Computed values

r²SCAN-D4//ωB97X-D3(BJ) run on gas-phase dissociative ionization e⁻ + SiH(NHtBu) → Si(NHtBu) + H⁺ + 2 e⁻ (remark: not checked against measurements) finished: thermochemical onset at 0 K = 16.67 eV
B2GP-PLYP-D3(BJ)//ωB97X-D3(BJ) run on reaction InF(NH2)2(g) + e⁻ → InF(NH2)⁻(g) + NH2(g) (remark: not checked against measurements) finished: thermochemical onset at 0 K = 0.52 eV
PBE0-D3(BJ)//ωB97X-D3(BJ) run on the gas-phase ion-pair formation e⁻ + tBuCOOH → (CH3)3CCO2⁺ (as loosely held pieces) + H⁻ + e⁻, parent molecule: pivalic acid (remark: not checked against measurements) finished: thermochemical onset at 0 K = 9.59 eV
ωB97M-V//ωB97X-D3(BJ) run on gas-phase electron–BH3(CO) collision process yielding the BH2(CO)⁺ fragment ion, a neutral H atom and 2 free electrons (remark: not checked against measurements) finished: thermochemical onset at 0 K = 11.89 eV
ωB97M-V//ωB97X-D3(BJ) run on the gas-phase ion-pair formation e⁻ + Zn(nBu) → Zn⁺ + nBu⁻ + e⁻ (remark: not checked against measurements) finished: thermochemical onset at 0 K = 9.90 eV
B2GP-PLYP-D3(BJ)//ωB97X-D3(BJ) run on gas-phase dissociative electron attachment e⁻ + SnH3(NHMe) → SnH2(NHMe) + H⁻ (remark: not checked against measurements) finished: thermochemical onset at 0 K = 2.45 eV
PBE0-D3(BJ)//ωB97X-D3(BJ) run on gas-phase dissociative ionization e⁻ + MgH(tBu) → MgH + tBu⁺ + 2 e⁻ (remark: not checked against measurements) finished: thermochemical onset at 0 K = 8.56 eV
B2GP-PLYP-D3(BJ)//ωB97X-D3(BJ) run on the gas-phase dissociative ionization e⁻ + GeH(NH2)3 → GeH(NH2)2⁺ + NH2 + 2 e⁻ (remark: not checked against measurements) finished: thermochemical onset at 0 K = 9.92 eV
B2GP-PLYP-D3(BJ)//ωB97X-D3(BJ) run on dissociative ionization of gaseous BeCl by electron impact to form Be⁺ + Cl + 2 e⁻ (remark: not checked against measurements) finished: thermochemical onset at 0 K = 12.96 eV
ωB97M-V//ωB97X-D3(BJ) run on gas-phase DEA reaction ZrHCl3 + e⁻ → ZrHCl2 + Cl⁻ (remark: not checked against measurements) finished: thermochemical onset at 0 K = 1.48 eV
PBE0-D3(BJ)//ωB97X-D3(BJ) run on gas-phase dissociative ionization e⁻ + IrCp(CO)2 → IrCp(CO)⁺ + CO + 2 e⁻ (remark: not checked against measurements) finished: thermochemical onset at 0 K = 10.04 eV
ωB97M-V//ωB97X-D3(BJ) run on gas-phase dissociative ionization e⁻ + tBu-dad → (CH3)3CNCHCNC(CH3)3 + H⁺ + 2 e⁻, parent molecule: 1,4-di-tert-butyl-1,4-diazabutadiene finished: thermochemical onset at 0 K = 17.44 eV
ωB97M-V//ωB97X-D3(BJ) run on dissociative ionization of gaseous HfCl3(OCH2CF3) into HfCl2(OCH2CF3) + Cl⁺ + 2 e⁻ by electron impact (remark: not checked against measurements) finished: thermochemical onset at 0 K = 18.27 eV
ωB97M-V//ωB97X-D3(BJ) run on gas-phase ion-pair formation e⁻ + BCl3(SMe2) → BCl3⁻ + Me2S⁺ + e⁻ (remark: not checked against measurements) finished: thermochemical onset at 0 K = 8.81 eV
ωB97M-V//ωB97X-D3(BJ) run on gas-phase ion-pair formation e⁻ + HfBr(NMe2)2 → HfBr(NMe2)⁺ + NMe2⁻ + e⁻ (remark: not checked against measurements) finished: thermochemical onset at 0 K = 9.98 eV
B2GP-PLYP-D3(BJ)//ωB97X-D3(BJ) run on the gas-phase dissociative ionization e⁻ + Pt(CO)2(NH3) → Pt(CO)(NH3)⁺ + CO + 2 e⁻ (remark: not checked against measurements) finished: thermochemical onset at 0 K = 8.73 eV
CCSD(T)//ωB97X-D3(BJ) run on gas-phase ion-pair dissociation e⁻ + RhBr3 → RhBr2⁺ + Br⁻ + e⁻ (remark: not checked against measurements; a ground state's spin is unsure) finished: thermochemical onset at 0 K = 8.08 eV
ωB97M-V//ωB97X-D3(BJ) run on gas-phase dissociative electron attachment e⁻ + HfF4(NCMe) → HfF3(NCMe) + F⁻, NCMe: acetonitrile (remark: not checked against measurements) finished: thermochemical onset at 0 K = 3.25 eV
PBE0-D3(BJ)//ωB97X-D3(BJ) run on gas-phase DEA reaction SbHCl2 + e⁻ → SbCl2 + H⁻ (remark: not checked against measurements) finished: thermochemical onset at 0 K = 1.91 eV
ωB97M-V//ωB97X-D3(BJ) run on gas-phase ion-pair formation e⁻ + Mo(O)Me → MoMe⁺ + O⁻ + e⁻ (remark: not checked against measurements; unsure, as CCSD(T) disagrees) finished: thermochemical onset at 0 K = 11.66 eV
PBE0-D3(BJ)//ωB97X-D3(BJ) run on gas-phase dissociative electron attachment e⁻ + WOCl4(OMe2) → WOCl3(OMe2)⁻ + Cl (remark: not checked against measurements; a ground state's spin is unsure) finished: thermochemical onset at 0 K = 1.11 eV
B2GP-PLYP-D3(BJ)//ωB97X-D3(BJ) run on the gas-phase dissociative ionization e⁻ + CoCl(CO)2 → CoCl(CO)⁺ + CO + 2 e⁻ (remark: not checked against measurements) finished: thermochemical onset at 0 K = 10.16 eV
ωB97M-V//ωB97X-D3(BJ) run on gas-phase DEA reaction GaBr2I + e⁻ → GaBr2 + I⁻ (remark: not checked against measurements) finished: thermochemical onset at 0 K = -0.18 eV
B2GP-PLYP-D3(BJ)//ωB97X-D3(BJ) run on dissociative electron ionisation of an isolated ZnS molecule (products: Zn, S⁺, 2 e⁻) (remark: not checked against measurements) finished: thermochemical onset at 0 K = 11.61 eV
r²SCAN-D4//ωB97X-D3(BJ) run on dissociative ionization of gaseous SeOBr2 into SeBr2 + O⁺ + 2 e⁻ by electron impact (remark: not checked against measurements) finished: thermochemical onset at 0 K = 17.55 eV
PBE0-D3(BJ)//ωB97X-D3(BJ) run on formation of the CO⁺/RhBr(CO)2⁻ ion pair in electron collisions with free RhBr(CO)3 molecules (remark: not checked against measurements) finished: thermochemical onset at 0 K = 13.11 eV
CCSD(T)//ωB97X-D3(BJ) run on the gas-phase dissociative ionization e⁻ + Sn(OH) → Sn⁺ + OH + 2 e⁻ (remark: not checked against measurements) finished: thermochemical onset at 0 K = 10.85 eV
PBE0-D3(BJ)//ωB97X-D3(BJ) run on gas-phase DEA reaction MoHF4 + e⁻ → MoF4 + H⁻ (remark: not checked against measurements) finished: thermochemical onset at 0 K = 1.08 eV
CCSD(T)//ωB97X-D3(BJ) run on gas-phase ion-pair formation e⁻ + InMe2(OiPr) → InMe2⁺ + OiPr⁻ + e⁻ (remark: not checked against measurements) finished: thermochemical onset at 0 K = 7.63 eV
ωB97M-V//ωB97X-D3(BJ) run on gas-phase ion-pair formation e⁻ + SiH2(nPr) → SiH2⁻ + nPr⁺ (rearranged) + e⁻ (remark: not checked against measurements) finished: thermochemical onset at 0 K = 8.61 eV
ωB97M-V//ωB97X-D3(BJ) run on electron-induced heterolytic cleavage of gas-phase WF into the W cation and the F anion (remark: not checked against measurements; includes a large, rough spin-orbit shift) finished: thermochemical onset at 0 K = 9.70 eV
ωB97M-V//ωB97X-D3(BJ) run on gas-phase dissociative electron attachment e⁻ + ZrMeF2 → ZrF2 + CH3⁻ (remark: not checked against measurements; a ground state's spin is unsure) finished: thermochemical onset at 0 K = 3.20 eV